DFT results

* PtFeNa₄O₆ [#5]: r2SCAN+U mean Bader charge on sodium atoms 0.86 e, mean Bader charge on iron atoms 1.89 e, mean Bader charge on platinum atoms 1.66 e, mean Bader charge on oxygen atoms -1.17 e
* AlSO₂Cl₃ [#2]: r2SCAN+rVV10 conduction-band effective mass 7.30 mₑ
* Pb5V3O12Cl [P63/m]: r2SCAN mean Bader charge on lead atoms 1.50 e, mean Bader charge on vanadium atoms 2.22 e, mean Bader charge on oxygen atoms -1.12 e, mean Bader charge on chlorine atoms -0.74 e
* Rh3Pt12Zn [P4/mmm]: r2SCAN shortest Pt–Pt distance 2.75 Å, Pt–Zn nearest-neighbor distance 2.75 Å, Rh–Pt nearest-neighbor distance 2.75 Å